First-principles data

GeSi7 (space group Cm), +1.6% biaxial strain in the (010) plane, other dimensions held / r2SCAN (remark: doubtful) / strain energy per atom 7.377 meV per atom
orthorhombic Mn3P (space group Cmcm), uniaxial strain ∥ [010]: -2.4%, transverse dimensions constant / MACE-MPA-0 (machine-learned potential) / strain energy per atom 7.039 meV per atom / uniaxial stress σ (positive in tension) -8.363 GPa
hexagonal SnGa5Ba5 (space group P-6m2), +3.6% (0001) biaxial strain / r2SCAN+D3(BJ) (remark: doubtful) / strain energy per atom 9.646 meV per atom
Mg2VO3 (space group Immm), +2% uniaxial strain along [010], other dimensions held / PET-OMat-S+D3(BJ) (machine-learned potential) / strain energy per atom 3.845 meV per atom / uniaxial stress σ (positive in tension) 5.989 GPa
monoclinic PdS2O5 (space group C2/c), (010) plane strained biaxially by +2.4%, remaining dimensions unchanged / r2SCAN+rVV10 / strain energy per atom 0.943 meV per atom / direction-averaged in-plane stress σ_ip (positive for tension) 0.881 GPa
hexagonal Co3V (space group P63/mmc), -3% (0001) biaxial strain / r2SCAN / strain energy per atom 40.39 meV per atom / direction-averaged in-plane stress σ_ip (positive for tension) -22.03 GPa
monoclinic Cr3Mo2C2 (space group C2/m), +1.2% [100] uniaxial strain / r2SCAN / strain energy per atom 1.254 meV per atom / uniaxial stress σ (positive in tension) 3.631 GPa
tetragonal AlRh2W (space group P4/mmm), +1% (100) biaxial strain / PET-OMat-S (machine-learned potential) / strain energy per atom 4.255 meV per atom / direction-averaged in-plane stress σ_ip (positive for tension) 4.692 GPa
rhombohedral InSc2N (space group R-3m), +1% [0001] uniaxial strain / SevenNet-0 (machine-learned potential) / strain energy per atom 0.736 meV per atom / uniaxial stress σ (positive in tension) 1.345 GPa
In3BP4 (space group Imm2), +2.4% biaxial strain in the (001) plane, other dimensions held / PET-MAD-S 1.6 (machine-learned potential) / strain energy per atom 9.992 meV per atom / direction-averaged in-plane stress σ_ip (positive for tension) 2.777 GPa
tetragonal Al2Rh3Mo (space group P4/mmm), +1.5% [001] uniaxial strain / MACE-MPA-0 (machine-learned potential) / strain energy per atom 2.080 meV per atom / uniaxial stress σ (positive in tension) 3.190 GPa
monoclinic NiNaO2, (001) plane strained biaxially by +1.5%, remaining dimensions unchanged / MACE-MPA-0 (machine-learned potential) / strain energy per atom 4.888 meV per atom / direction-averaged in-plane stress σ_ip (positive for tension) 4.911 GPa
tetragonal Hg4ZnSe2Te3 (space group I-4m2), -0.5% (001) biaxial strain / SOGGA / strain energy per atom 0.223 meV per atom / direction-averaged in-plane stress σ_ip (positive for tension) -0.223 GPa
tetragonal CuCsBr3 (space group I4/mmm), +2.4% [001] uniaxial strain / PBEsol / strain energy per atom 1.123 meV per atom / uniaxial stress σ (positive in tension) 0.555 GPa
hexagonal Tl3AgAu2Ca3 (space group P-62m), -1.5% (0001) biaxial strain / MACE-MPA-0 (machine-learned potential) / strain energy per atom 1.623 meV per atom / direction-averaged in-plane stress σ_ip (positive for tension) -0.669 GPa
γ-Ni2SiO4, -1.5% [111] uniaxial strain / PET-OMat-S (machine-learned potential) / strain energy per atom 1.797 meV per atom / uniaxial stress σ (positive in tension) -3.956 GPa
tetragonal Al2IrCoBe8 (space group P-4m2), -1% [100] uniaxial strain / PET-OMAD-S (machine-learned potential) / strain energy per atom 0.877 meV per atom / uniaxial stress σ (positive in tension) -3.190 GPa
PbCdSnTe3 (space group P3m1), +3.6% biaxial strain in the (0001) plane, other dimensions held / vdW-DF3-opt2 / strain energy per atom 20.39 meV per atom / direction-averaged in-plane stress σ_ip (positive for tension) 3.019 GPa
HgPb3Se2Te2 (space group Cmmm), +1.2% biaxial strain in the (010) plane / PBEsol (remark: doubtful) / strain energy per atom 3.461 meV per atom
hexagonal Al3NiPt2Hf3 (space group P-62m), +2.4% [0001] uniaxial strain / MS-PBEl (remark: doubtful: the k-mesh, or the interpolation on it, may be too coarse) / strain energy per atom 1.840 meV per atom / uniaxial stress σ (positive in tension) 0.570 GPa
monoclinic SnS (space group P21/m), +1.5% (010) biaxial strain / r2SCAN / strain energy per atom 1.225 meV per atom / direction-averaged in-plane stress σ_ip (positive for tension) 0.546 GPa
Te2Se (space group P63mc), +1.5% uniaxial strain along [0001] / r2SCAN+D3(BJ) / strain energy per atom 0.498 meV per atom / uniaxial stress σ (positive in tension) 0.377 GPa
tetragonal Cu3Ti2 (space group P4/nmm), +2.4% (001) biaxial strain / MACE-MPA-0 (machine-learned potential) / strain energy per atom 9.361 meV per atom / direction-averaged in-plane stress σ_ip (positive for tension) 4.534 GPa
MnSn2 (space group I4/mcm), -1.2% biaxial strain in the (110) plane / PET-OMat-S (machine-learned potential) / strain energy per atom 3.853 meV per atom / direction-averaged in-plane stress σ_ip (positive for tension) -2.813 GPa
moganite (SiO2) (space group C2/c), -1.5% uniaxial strain along [100] / r2SCAN / strain energy per atom 0.982 meV per atom / uniaxial stress σ (positive in tension) -1.296 GPa
trigonal CuSrO6I (space group P-31c), -3% (0001) biaxial strain / PET-OMat-S (machine-learned potential) / strain energy per atom 17.12 meV per atom / direction-averaged in-plane stress σ_ip (positive for tension) -6.702 GPa
hexagonal RuB (space group P-6m2), +0.8% [11-20] uniaxial strain / PET-OMAD-S (machine-learned potential) / strain energy per atom 0.715 meV per atom / uniaxial stress σ (positive in tension) 3.026 GPa
cubic CoTi (space group Pm-3m), -1% (110) biaxial strain / MACE-MPA-0 (machine-learned potential) / strain energy per atom 1.773 meV per atom / direction-averaged in-plane stress σ_ip (positive for tension) -2.179 GPa
orthorhombic FeCe2Ge4 (space group Amm2), -1% [100] uniaxial strain / MACE-MPA-0 (machine-learned potential) / strain energy per atom 0.710 meV per atom / uniaxial stress σ (positive in tension) -1.099 GPa
hexagonal SrBa2I6 (space group P-62m), +1.6% [11-20] uniaxial strain / vdW-DF-cx / strain energy per atom 0.945 meV per atom / uniaxial stress σ (positive in tension) 0.471 GPa
YUO4 (space group P4/mmm), +2.4% biaxial strain in the (001) plane / MACE-MPA-0 (machine-learned potential) / strain energy per atom 20.45 meV per atom / direction-averaged in-plane stress σ_ip (positive for tension) 10.24 GPa
cubic CoRb2F6 (space group Fm-3m), -1.2% [001] uniaxial strain / PBEsol (remark: doubtful) / strain energy per atom 0.133 meV per atom / uniaxial stress σ (positive in tension) -0.240 GPa